DFT results

[HISS] F on O's site in amorphous In-Ga-Zn oxide (In:Ga:Zn = 5:1:6), at an O site originally bonded to In at 2.14 Å, In at 2.20 Å, In at 2.21 Å, Fermi level at the conduction band minimum, against ½F2 and ½O2 (remark: a learned potential made the glass; not checked against measurements; one site in one model): formation energy of the defect in the +1 charge state = -1.47 eV
[transition-state theory with Eckart tunneling on PW6B95-D3(BJ)//ωB97X-D3(BJ)] gas-phase reaction between ZrF4 and SiH3 yielding ZrF3 and SiH3F by abstraction (remark: not checked against measurements): log10(k∞/cm³ molecule⁻¹ s⁻¹) at 100 °C = -17.0, log10(k∞/cm³ molecule⁻¹ s⁻¹) at 200 °C = -16.1, log10(k∞/cm³ molecule⁻¹ s⁻¹) at 300 °C = -15.4, log10(k∞/cm³ molecule⁻¹ s⁻¹) at 400 °C = -15.0